Within rVV10, PtHf3S3Se5 (P3m1) is found to have a volume of 23.7 Å³ per atom.
Within GW (G0W0 from HSE06), POFCl2 (P21/c) (at 4 GPa) is found to have a calculated band gap of 9.28 eV.